First-principles data

At the r²SCAN level, Ni at the (11-24)[1-100] symmetric tilt grain boundary in hcp Ru (substituting on the most compressed Ru site, one solute atom per 0.65 nm²) (remark: this method missed its lab check) shows a segregation energy relative to a substitutional site in bulk Ru (negative = favorable segregation) of -0.17 eV.